gaseous CHF=CH, name: 2-fluorovinyl radical / G0W0@ωB97X-D3(BJ)//ωB97X-D3(BJ) (remark: not checked against measurements) / binding energy of occupied level 1 counted down from the HOMO, degenerate levels counted once 10.8 eV / binding energy of occupied level 2 counted down from the HOMO, degenerate levels counted once 11.1 eV / binding energy of occupied level 3 counted down from the HOMO, degenerate levels counted once 14.4 eV / binding energy of occupied level 4 counted down from the HOMO, degenerate levels counted once 16.5 eV / binding energy of occupied level 5 counted down from the HOMO, degenerate levels counted once 17.3 eV / binding energy of occupied level 6 counted down from the HOMO, degenerate levels counted once 17.7 eV
gaseous NbI5, name: niobium pentaiodide / G0W0@ωB97X-D3(BJ)//ωB97X-D3(BJ) (remark: not checked against measurements) / binding energy of occupied level 1 counted down from the HOMO, degenerate levels counted once 8.9 eV / binding energy of occupied level 2 counted down from the HOMO, degenerate levels counted once 9.3 eV / binding energy of occupied level 3 counted down from the HOMO, degenerate levels counted once 9.8 eV / binding energy of occupied level 4 counted down from the HOMO, degenerate levels counted once 10.9 eV / binding energy of occupied level 5 counted down from the HOMO, degenerate levels counted once 11.1 eV / binding energy of occupied level 6 counted down from the HOMO, degenerate levels counted once 11.6 eV
gaseous Ni(CO)2(PMe3), name: dicarbonyl(trimethylphosphine)nickel / G0W0@ωB97X-D3(BJ)//ωB97X-D3(BJ) (remark: not checked against measurements) / binding energy of occupied level 1 counted down from the HOMO, degenerate levels counted once 7.3 eV / binding energy of occupied level 2 counted down from the HOMO, degenerate levels counted once 7.3 eV / binding energy of occupied level 3 counted down from the HOMO, degenerate levels counted once 7.3 eV / binding energy of occupied level 4 counted down from the HOMO, degenerate levels counted once 7.5 eV / binding energy of occupied level 5 counted down from the HOMO, degenerate levels counted once 7.8 eV / binding energy of occupied level 6 counted down from the HOMO, degenerate levels counted once 10.3 eV
gaseous Mo(NtBu)F2, name: (tert-butylimido)difluoromolybdenum / G0W0@ωB97X-D3(BJ)//ωB97X-D3(BJ) (remark: not checked against measurements) / binding energy of occupied level 1 counted down from the HOMO, degenerate levels counted once 8.5 eV / binding energy of occupied level 2 counted down from the HOMO, degenerate levels counted once 9.0 eV / binding energy of occupied level 3 counted down from the HOMO, degenerate levels counted once 10.4 eV / binding energy of occupied level 4 counted down from the HOMO, degenerate levels counted once 11.0 eV / binding energy of occupied level 5 counted down from the HOMO, degenerate levels counted once 12.9 eV / binding energy of occupied level 6 counted down from the HOMO, degenerate levels counted once 13.1 eV
gaseous IrCp(CO)(CNMe), name: carbonyl(cyclopentadienyl)(methyl isocyanide)iridium / G0W0@ωB97X-D3(BJ)//ωB97X-D3(BJ) (remark: not checked against measurements) / binding energy of occupied level 1 counted down from the HOMO, degenerate levels counted once 6.7 eV / binding energy of occupied level 2 counted down from the HOMO, degenerate levels counted once 7.5 eV / binding energy of occupied level 3 counted down from the HOMO, degenerate levels counted once 8.4 eV / binding energy of occupied level 4 counted down from the HOMO, degenerate levels counted once 9.1 eV / binding energy of occupied level 5 counted down from the HOMO, degenerate levels counted once 9.5 eV / binding energy of occupied level 6 counted down from the HOMO, degenerate levels counted once 10.2 eV
gaseous SiHClBr2, name: dibromochlorosilane / G0W0@ωB97X-D3(BJ)//ωB97X-D3(BJ) / binding energy of occupied level 1 counted down from the HOMO, degenerate levels counted once 11.1 eV / binding energy of occupied level 2 counted down from the HOMO, degenerate levels counted once 11.4 eV / binding energy of occupied level 3 counted down from the HOMO, degenerate levels counted once 11.8 eV / binding energy of occupied level 4 counted down from the HOMO, degenerate levels counted once 12.5 eV / binding energy of occupied level 5 counted down from the HOMO, degenerate levels counted once 14.2 eV / binding energy of occupied level 6 counted down from the HOMO, degenerate levels counted once 14.7 eV
gaseous Hf(EtCp)(NMe2)3, name: tris(dimethylamido)(ethylcyclopentadienyl)hafnium / G0W0@ωB97X-D3(BJ)//ωB97X-D3(BJ) (remark: not checked against measurements) / binding energy of occupied level 1 counted down from the HOMO, degenerate levels counted once 7.3 eV / binding energy of occupied level 2 counted down from the HOMO, degenerate levels counted once 7.9 eV / binding energy of occupied level 3 counted down from the HOMO, degenerate levels counted once 8.0 eV / binding energy of occupied level 4 counted down from the HOMO, degenerate levels counted once 8.8 eV / binding energy of occupied level 5 counted down from the HOMO, degenerate levels counted once 10.8 eV / binding energy of occupied level 6 counted down from the HOMO, degenerate levels counted once 10.9 eV
gaseous PdMe, name: methylpalladium / G0W0@ωB97X-D3(BJ)//ωB97X-D3(BJ) (remark: not checked against measurements) / binding energy of occupied level 1 counted down from the HOMO, degenerate levels counted once 7.8 eV / binding energy of occupied level 2 counted down from the HOMO, degenerate levels counted once 8.8 eV / binding energy of occupied level 3 counted down from the HOMO, degenerate levels counted once 9.3 eV / binding energy of occupied level 4 counted down from the HOMO, degenerate levels counted once 9.4 eV / binding energy of occupied level 5 counted down from the HOMO, degenerate levels counted once 10.3 eV / binding energy of occupied level 6 counted down from the HOMO, degenerate levels counted once 11.3 eV
gaseous BMe2(OMe), name: methoxydimethylborane / G0W0@ωB97X-D3(BJ)//ωB97X-D3(BJ) / binding energy of occupied level 1 counted down from the HOMO, degenerate levels counted once 10.8 eV / binding energy of occupied level 2 counted down from the HOMO, degenerate levels counted once 11.5 eV / binding energy of occupied level 3 counted down from the HOMO, degenerate levels counted once 12.4 eV / binding energy of occupied level 4 counted down from the HOMO, degenerate levels counted once 13.2 eV / binding energy of occupied level 5 counted down from the HOMO, degenerate levels counted once 13.6 eV / binding energy of occupied level 6 counted down from the HOMO, degenerate levels counted once 13.8 eV
gaseous (CF3)2C=CH2, name: hexafluoroisobutene / G0W0@ωB97X-D3(BJ)//ωB97X-D3(BJ) / binding energy of occupied level 1 counted down from the HOMO, degenerate levels counted once 12.1 eV / binding energy of occupied level 2 counted down from the HOMO, degenerate levels counted once 13.9 eV / binding energy of occupied level 3 counted down from the HOMO, degenerate levels counted once 15.2 eV / binding energy of occupied level 4 counted down from the HOMO, degenerate levels counted once 15.6 eV / binding energy of occupied level 5 counted down from the HOMO, degenerate levels counted once 15.9 eV / binding energy of occupied level 6 counted down from the HOMO, degenerate levels counted once 16.3 eV
gaseous TeCl(NEt2), name: chloro(diethylamido)tellurium / G0W0@ωB97X-D3(BJ)//ωB97X-D3(BJ) / binding energy of occupied level 1 counted down from the HOMO, degenerate levels counted once 8.1 eV
gaseous HfF4(NH3), name: amminetetrafluorohafnium / G0W0@ωB97X-D3(BJ)//ωB97X-D3(BJ) (remark: not checked against measurements) / binding energy of occupied level 1 counted down from the HOMO, degenerate levels counted once 13.4 eV / binding energy of occupied level 2 counted down from the HOMO, degenerate levels counted once 14.1 eV / binding energy of occupied level 3 counted down from the HOMO, degenerate levels counted once 14.6 eV / binding energy of occupied level 4 counted down from the HOMO, degenerate levels counted once 15.2 eV / binding energy of occupied level 5 counted down from the HOMO, degenerate levels counted once 15.7 eV / binding energy of occupied level 6 counted down from the HOMO, degenerate levels counted once 15.7 eV